According to DFT (r2SCAN), the cubic TlIrSrH6(331) surface [F-43m, cubic] has a surface energy per unit area of 0.3 J/m2.

According to r2SCAN+rVV10, Sr4BeSb2Te2 [P42/mmc] has an incompressibility of 38 GPa.

At the r2SCAN, for its lowest face level, rhombohedral Ca3TeO6 [R-3, rhombohedral] shows a surface energy γ of 1.17 J/m2 and a surface IP of 4.81 eV.

According to hybrid DFT (HSE06), rhombohedral In2TlNaSe4 [R-3m, rhombohedral] has a computed minimum direct energy gap of 1.74 eV and a computed band gap including spin-orbit coupling of 1.01 eV.

At the the study of doping limits (r2SCAN+rVV10, against HSE06's band edges) level, Ga2Te5 [I4/m] shows a p-type Fermi level limit above E_v of 0.11 eV and an n-type Fermi-level pinning position below the conduction band edge of 0.29 eV.

According to DFT (r2SCAN), Gd8RhTa7O30(O2) [C2] has a modulus of rigidity (G) of 67 GPa and a tensile modulus of 177 GPa.

According to DFT (r2SCAN), Zr5Cd4SnB8 [R3m] has a modulus of rigidity (G) of 87 GPa and a tensile modulus of 213 GPa.

At the DFT (r2SCAN) level, the orthorhombic GaTi2Ge3(110) surface [Pmma, orthorhombic] shows a surface energy per unit area of 1.4 J/m2.

According to DFT (r2SCAN), Ba4ZnO5 [Imm2] has an E_f of -2.5 eV atom⁻¹.

At the r2SCAN+rVV10 level, rhombohedral IrIn6O12 [R-3, rhombohedral] shows a modulus of rigidity (G) of 64 GPa and a tensile modulus of 171 GPa.

According to DFT (r2SCAN), orthorhombic ThSiO [Cmcm, orthorhombic] has a V/N of 18 Å^3/atom.

At the r2SCAN0 level, tetragonal NiMg15O16 [P4_2/mmc, tetragonal] shows an E_f of -2.2 eV atom⁻¹.

According to hybrid DFT (HSE06), CuHgBe2InTe5 [C2221] has an E_f of -0.4 eV atom⁻¹.

According to DFT (r2SCAN), TiV2Tc2 [P4/mmm] has an E_f of -0.5 eV atom⁻¹.

According to DFT (r2SCAN), hexagonal Al2Y [P6_3/mmc, hexagonal] has a net magnetic moment μ of 0.0 μB per atom.

At the HSEsol level, rhombohedral Dy15AsO24 [R3, rhombohedral] (remark: 4f levels left out) shows a computed energy band gap of 4.2 eV.

At the DFT (r2SCAN) level, trigonal Pt2Ti4B9 [P3m1, trigonal] shows an E_f of -0.8 eV atom⁻¹.

According to r2SCAN+rVV10, tetragonal HgK2SiTe4 [I-42m, tetragonal] has a V/N of 33 Å^3/atom.

According to DFT (r2SCAN), orthorhombic IrRhSb [Pnma, orthorhombic] has a modulus of rigidity (G) of 54 GPa and a tensile modulus of 147 GPa.

At the DFT (r2SCAN) level, monoclinic PdNiY3 [P2/m, monoclinic] shows a crystal density of 6.03 g/cm3, a signed distance to the hull of all other phases (positive above) of 11 meV/atom, an energy of cohesion of 4.74 eV atom⁻¹ and a total DOS at the Fermi energy of 0.77 per eV per atom.

At the DFT-PBEsol level, trigonal V2SnCS2 [P-3m1, trigonal] shows an E_f of -0.7 eV atom⁻¹.

At the HSE06+D3 level, In4AsP3 [P-43m] shows a computed energy band gap of 1.3 eV.

At the DFT (r2SCAN) level, the orthorhombic AlMnSr2O5(110) surface [Ima2, orthorhombic] (remark: may be polar) shows a surface energy per unit area of 1.4 J/m2.

At the DFT (r2SCAN) level, the orthorhombic Sr2BN2F(011) surface [Pnma, orthorhombic] shows a surface energy per unit area of 0.8 J/m2.

According to DFT (r2SCAN), hexagonal Os6Ru45Mo4Ca [P-6m2, hexagonal] has a net magnetic moment μ of 0.0 μB per atom.

At the hybrid DFT (HSE06) level, trigonal MoW18NS34 [P3m1, trigonal] shows a computed energy band gap of 1.0 eV.

According to r2SCAN+rVV10, monoclinic Ca3Li4Ge2N6 [C2/m, monoclinic] has a modulus of rigidity (G) of 84 GPa and a tensile modulus of 197 GPa.

At the DFT (r2SCAN) level, the (11-20) surface of Zn23TiSe24 [P3m1] (remark: on the Zn11TiSe12 side of (11−20), next to Ti) shows a kinetic barrier to dissociative adsorption of CH4 gas with the r2SCAN meta-GGA of 0.86 eV, a DFT-r2SCAN reaction barrier for CH4 dissociation from the adsorbed molecular precursor of 1.22 eV, a CH4 dissociation TS energy (r2SCAN) of 0.86 eV and a CH4 dissociated-state energy with the fragments next to each other (r2SCAN meta-GGA) of 0.33 eV.

According to DFT (r2SCAN), the tetragonal WTa7Si16(101) surface [I4/mmm, tetragonal] has a surface energy per unit area of 2.2 J/m2.

At the an optimally tuned hybrid (PBE-based, with a spin-orbit correction) level, tetragonal CdCsAs [P4/nmm, tetragonal] shows a computed difference between the minimum direct gap and the fundamental gap with the optimally tuned hybrid functional of 0.09 eV.

At the B3LYP level, CaCd11Zn11BeO24 [P1] shows a computed minimum direct energy gap of 2.16 eV, a crystal density of 5.81 g/cm3 and a signed distance to the hull of all other phases (positive above) of 37 meV/atom.

At the optB86b-vdW level, orthorhombic PbS [Cmcm, orthorhombic] shows a net magnetic moment μ of 0.0 μB per atom.